Computed values

r2SCAN+U predicts that TlCrP2O7 (space group P21/c) has an electrons per atom (filled shells, P 3p) of 1.1, a band centre from the valence band top (filled shells, P 3p) of -5.89 eV, an electrons per atom (filled shells, O 2p) of 5.0 and a band centre from the valence band top (filled shells, O 2p) of -3.54 eV. r²SCAN gives Mg3In4Sn (space group C2/m) a formation energy of -0.03 eV per atom. r²SCAN gives BYNO (space group Pn-3) an electrons per atom (filled shells, Ba 5p) of 5.9, a band centre from the valence band top (filled shells, Ba 5p) of -10.81 eV, an electrons per atom (filled shells, Y 4d) of 1.3, a band centre from the valence band top (filled shells, Y 4d) of -2.35 eV, an electrons per atom (filled shells, Nb 4d) of 2.6 and a band centre from the valence band top (filled shells, Nb 4d) of -3.21 eV. r²SCAN gives Co2NiZnN (space group P4/mmm) a wavelength (dip in reflectance) of 430 nm and a reflectance (dip in reflectance) of 36 %. r²SCAN gives Li2ScAsSe4 (space group P2/m) a volume of 20.7 Å³ per atom. r2SCAN+rVV10 predicts that TlGdP2S6 (space group P21) has an electron mass (along b) of 32 m_e. r²SCAN predicts that Y3Fe2Si3 (space group Cmcm) has a calculated band gap of 0.00 eV. r²SCAN gives Li3Mn2HfSe6 (space group C2/m) a mean Bader charge (Li) of 0.90 e, a mean Bader charge (Mn) of 1.22 e, a mean Bader charge (Hf) of 2.14 e and a mean Bader charge (Se) of -1.21 e. r²SCAN predicts that ZrV4S8 (space group P63/mmc) has a mean Bader basin volume (Zr) of 12.8 Å³, a mean Bader basin volume (V) of 9.5 Å³ and a mean Bader basin volume (S) of 22.6 Å³. r²SCAN gives LaRh5 (space group Imma) a mean Bader basin volume (La) of 19.8 Å³ and a mean Bader basin volume (Rh) of 16.8 Å³. r²SCAN gives Zr2PdZn6 (space group P-3m1) a width of hyperbolic range of 0.00 eV and a mean interband ε2 from 800 to 2500 nm of 53. r²SCAN gives Er5Si3 (space group P63/mcm) an interband ε2 (0.5 eV) of 26, an interband ε2 (0.75 eV) of 22, an interband ε2 (1 eV) of 17, an interband ε2 (1.25 eV) of 18, an interband ε2 (1.5 eV) of 19 and an interband ε2 (2 eV) of 18.